Calculated properties

With r²SCAN+SOC, we obtain for substitutional Al on the Sn site (Al<sub>Sn</sub>) in Hf<sub>4</sub>SnC<sub>2</sub>Bi (#187) (1-in-4 replacement) (remark: doubtful) a substitutional energy of 0.19 eV. With HSE, we obtain for Pt substituting for Co in CoNi3Al4 (C2/m) (1 in 4) a DOS near E<sub>F</sub> (about ±0.4 eV) of 0.239 states/eV per atom, a DOS spin polarization near E<sub>F</sub> of -3.65 %, a total spin magnetic moment of the cell of 6.226 Bohr magnetons and a highest spin magnetic moment among all atomic sites of 1.509 Bohr magnetons. With r²SCAN+D3(BJ)-ATM, we obtain for a (11-20)-oriented surface of Li<sub>2</sub>ZrF<sub>6</sub> (lithium hexafluorozirconate) (#162) (5.0 Å thick) an E<sub>vac</sub> − E<sub>CBM</sub> of 2.03 eV. Calculations on ordered Mg<sub>0.5</sub>Hg<sub>0.5</sub>S (100) (#33) (7.1 Å thick) with HSE yield an E<sub>vac</sub> − E<sub>CBM</sub> of 3.87 eV. With DFT-LDA, we obtain for ordered Ta<sub>0.5</sub>Nb<sub>0.5</sub>Pd<sub>2</sub> (#65) (remark: doubtful: it includes the strain energy of another functional's geometry) an excess enthalpy over a mechanical mixture of I4/mmm TaPd<sub>2</sub> and I4/mmm NbPd<sub>2</sub> of 0.396 meV per atom. With r²SCAN+SOC, we obtain for Ta<sub>2</sub>NbW<sub>5</sub> (100) (#139) (11.3 Å thick) (remark: doubtful: it includes the strain energy of another functional's geometry) a γ<sub>surf</sub> of 3.22 J/m^2. With rVV10, we obtain for substitutional S on the Te site (S<sub>Te</sub>) (next to 1 Ga and 2 In) in ordered In<sub>0.125</sub>Ga<sub>0.875</sub>Te<sub>0.25</sub>Se<sub>0.75</sub> (#1) (1-in-4 replacement) a substitutional energy of -1.01 eV. Calculations on a neutral Ni vacancy in Sc2NiGa (P4/mmm) (32-atom cell) with HSE yield a DOS near E<sub>F</sub> (about ±0.4 eV) of 0.423 states/eV per atom. With v2-sregTM, we obtain for a (10-10) film of Ca3IrAl3Si2 (about 12 Å thick (on the ordered crystal's own axes)) a work function φ of 3.00 eV. With r²SCAN, we obtain for substitutional Cu on the Co site (Cu<sub>Co</sub>) in CoNiAs (#216) (1-in-8 replacement) (remark: doubtful) a DOS near E<sub>F</sub> (about ±0.4 eV) of 0.555 states/eV per atom, a DOS spin polarization near E<sub>F</sub> of 25.33 %, a total spin magnetic moment of the cell of 5.205 Bohr magnetons and a highest spin magnetic moment among all atomic sites of 1.204 Bohr magnetons. Calculations on a neutral Sn vacancy in SnGe2C (P-6m2) (32-atom cell) with r²SCAN yield a largest host-atom relaxation distance of 0.288 angstrom. With TM, we obtain for substitutional Pd on the Zr site (Pd<sub>Zr</sub>) in CdI2-type zirconium ditelluride (1-in-9 replacement) (remark: doubtful: it includes the strain energy of another functional's geometry) a substitutional energy of 2.79 eV. With r²SCAN+D3(BJ), we obtain for a two-dimensional crystal of MoSSe (#59) (2-layer stack) a cleavage energy of 0.47 J/m^2. Calculations on a neutral missing I atom (v<sub>I</sub>) in Cu<sub>2</sub>HgI<sub>4</sub> (copper(I) tetraiodomercurate(II)) (#111) (28-atom host supercell, chemical potentials taken from the elemental phases) with BLYP (remark: doubtful: it includes the strain energy of another functional's geometry) yield a defect formation energy of 1.57 eV. Calculations on neutral antisite As on the P sublattice (As<sub>P</sub>) (next to 1 Al and 3 Ga) in ordered Ga<sub>0.625</sub>Al<sub>0.375</sub>P<sub>0.25</sub>As<sub>0.75</sub> (#6) (calculated in a cell of 32 atoms) with r²SCAN0 yield a computed maximum gap around the Fermi energy of 2.790 eV and a computed E<sub>gap</sub> (HOMO-LUMO) of 2.790 eV. Calculations on a neutral Au-on-Pd antisite (site 1 of 3) in Pd5AuIn6 (P2/m) (24-atom cell) with GGA-PBEsol (remark: doubtful) yield a DOS near E<sub>F</sub> (about ±0.4 eV) of 0.316 states/eV per atom. With PET-MAD-S 1.6 (machine-learned potential), we obtain for WMoGe2Si2 (Amm2) (remark: without LO-TO splitting) a maximum zone-center phonon frequency (no LO-TO splitting) of 364 cm⁻¹. With vdW-DF3-opt1, we obtain for a neutral missing Au atom (v<sub>Au</sub>) in AuZn (#198) (zinc-rich, 32 atoms/cell) (remark: doubtful: it includes the strain energy of another functional's geometry) a defect formation energy of 0.58 eV. With HSE, we obtain for HfInSe<sub>2</sub> (11-20) (#160) (5.4 Å thick) a DOS near E<sub>F</sub> (about ±0.2 eV) of 0.099 states/eV per atom. Calculations on Bi_Se (site 1 of 2) in monoclinic Cu₂HgSSe₃Sn (Cm, no. 8) (1 of 12 replaced) with PET-MAD-S 1.6 (machine-learned potential) yield a substitutional energy of 1.37 eV. Calculations on substitutional Ga on the Ge site (Ga<sub>Ge</sub>) (site 1 of 3) in HfCo<sub>6</sub>Ge<sub>4</sub>Si<sub>2</sub> (#149) (1-in-12 replacement) with r²SCAN yield a substitutional energy of -0.14 eV. Calculations on RbNa<sub>2</sub>Au<sub>3</sub>BiSb (#160) with r²SCAN yield an atomic volume of 27.7 Å³ per atom. Calculations on the (010) surface of MgZn3SeTe3 (Cm) (8.5 Å film) with HSE yield an average distance from each atom to its closest neighbor of 2.541 angstrom, a height difference between the highest and lowest nuclei in the film of 7.192 angstrom and a smallest interatomic separation of 2.389 angstrom. With GGA-PBEsol, we obtain for neutral antisite Ca on the As sublattice (Ca<sub>As</sub>) in Ca<sub>3</sub>AsP<sub>2</sub> (#189) (calculated in a cell of 36 atoms) (remark: doubtful: the cell isn't fully relaxed) a total spin magnetic moment of the cell of 0.000 Bohr magnetons and a highest spin magnetic moment among all atomic sites of 0.000 Bohr magnetons.